{"formula": "pristine TiN(100)", "case": "reaction [C2H5S]* + Mo(CO)6 → [C2H5S]Mo(CO)5* + CO at a full inhibitor layer of ethanethiol (bound by EtSH → C2H5S* + ½ H2; 5.0 per nm²), less one molecule per cell,, 1.78 nm² slab cell, gas phase at 10 Pa", "xc": "transition-state theory on optB88-vdW//r2SCAN+rVV10", "remark": "not checked against measurements; other bonds change too; with estimated vibrations", "base-10 logarithm of the reverse rate coefficient in s⁻¹ at 250 °C": 10.2}
{"formula": "Ru(0001) (clean surface)", "case": "reaction RuO4 → RuO3* + O* at a full inhibitor layer of benzenethiol (bound by PhSH → C6H5S* + ½ H2; 1.9 per nm²), 1.57 nm² slab cell, gas phase at 10 Pa", "xc": "transition-state theory on rev-vdW-DF2//r2SCAN+rVV10", "remark": "not checked against measurements; an unconfirmed saddle; its electronic state is in doubt; the inhibitors move aside, over an unknown barrier; with estimated vibrations", "base-10 logarithm of the reverse rate coefficient in s⁻¹ at 250 °C": 5.1, "decadic logarithm of the reaction probability per incident molecule at 250 °C": 0.0}
{"formula": "W(110) (clean surface)", "case": "reaction [C4H9S]* + WF6 → F* + [C4H9S]WF5* at a full inhibitor layer of butanethiol (bound by BuSH → C4H9S* + ½ H2; 6.1 per nm²), 1.48 nm² slab cell, gas phase at 10 Pa", "xc": "transition-state theory on optB88-vdW//r2SCAN+rVV10", "remark": "not checked against measurements; a higher saddle may lie on the way; an inhibitor lifts off the surface, over an unknown barrier; from a constrained structure, not a true saddle; includes a rearrangement of the surface; the top may be a constrained point on the way into the layer; with estimated vibrations", "base-10 logarithm of the reverse rate coefficient in s⁻¹ at 400 °C": 6.2}
{"formula": "Cu(111) (clean surface)", "case": "reaction C6H9* + H2O → BuCCH + OH* at a full inhibitor layer of 1-hexyne (bound by BuCCH → C6H9* + ½ H2; 6.1 per nm²), 1.48 nm² slab cell, gas phase at 10 Pa", "xc": "transition-state theory on rev-vdW-DF2//r2SCAN+rVV10", "remark": "r2SCAN+rVV10 missed its lab check on layers' densities and losses", "base-10 logarithm of the reverse rate coefficient in s⁻¹ at 250 °C": 8.7, "decadic logarithm of the reaction probability per incident molecule at 250 °C": -11.5}
{"formula": "Si0.5Ge0.5(100), with OH on each dimer's Si and H on its Ge, on alternate sides of the row", "case": "reaction O-H* + MoF6 → O-MoF5* + HF, 1.22 nm² cell, gas at 10 Pa", "xc": "transition-state theory on rev-vdW-DF2//r2SCAN+rVV10", "remark": "this method missed its lab check on sticking probabilities; one random arrangement of the alloy", "base-10 logarithm of the reverse rate coefficient in s⁻¹ at 250 °C": 4.1, "decadic logarithm of the reaction probability per incident molecule at 250 °C": -1.7}
{"formula": "OH-terminated amorphous HfO2 (6.7 OH nm⁻²)", "case": "reaction Hf(NMe2)4 → HfC8H24N4(H)* (in which the surface's O-H bond parts, with what it took from the surface in brackets; Hf(NMe2)4 = tetrakis(dimethylamido)hafnium) at a full inhibitor layer of isopropanol (bound by iPrOH + OH* → C3H7O* + H2O; 5.0 per nm²), 1.19 nm² slab cell, gas phase at 10 Pa", "xc": "transition-state theory on r2SCAN+rVV10", "remark": "not checked against measurements; a product has no bond to the surface, and might desorb; one patch of a glass that a learned potential made; with estimated vibrations", "base-10 logarithm of the reverse rate coefficient in s⁻¹ at 250 °C": 9.4}
{"formula": "(2×1)-reconstructed Si(100) with each dimer capped by one NH2 and one H (NH2 groups all on the same side of the row)", "case": "reaction N-H* + Hf(MeCp)2Me(OMe) → N-Hf(MeCp)2(OMe)* + CH4 (Hf(MeCp)2Me(OMe) = methoxo(methyl)bis(methylcyclopentadienyl)hafnium), 1.18 nm² slab cell, gas phase at 10 Pa", "xc": "transition-state theory on r2SCAN+rVV10", "remark": "this method missed its lab check on sticking probabilities", "base-10 logarithm of the reverse rate coefficient in s⁻¹ at 250 °C": -7.7, "decadic logarithm of the reaction probability per incident molecule at 250 °C": -10.8}
{"formula": "Mo(110) (clean surface)", "case": "reaction Ru(tmm)(CO)3 → C7H5O3Ru* + H* (by C-H scission; Ru(tmm)(CO)3 = tricarbonyl(trimethylenemethane)ruthenium) at a full inhibitor layer of acetic acid (bound by AcOH → C2H3O* + O* + ½ H2; 3.9 per nm²), less one molecule per cell,, 1.54 nm² slab cell, gas phase at 10 Pa", "xc": "transition-state theory on r2SCAN+rVV10", "remark": "not checked against measurements; no path to this product was searched; with estimated vibrations", "base-10 logarithm of the reverse rate coefficient in s⁻¹ at 250 °C": 1.7}
{"formula": "OH-terminated amorphous Al2O3 (7.2 OH nm⁻²)", "case": "reaction O-H* + Si3H8 → O-SiH2(SiH3)* + SiH4, 1.11 nm² slab cell, gas phase at 10 Pa", "xc": "transition-state theory on optB88-vdW//r2SCAN+rVV10", "remark": "r2SCAN+rVV10 missed its lab check on sticking probabilities; one patch of a glass that a learned potential made; other bonds change too; the slab has a lower form; with estimated vibrations", "base-10 logarithm of the reverse rate coefficient in s⁻¹ at 250 °C": -6.8, "decadic logarithm of the reaction probability per incident molecule at 250 °C": -8.2}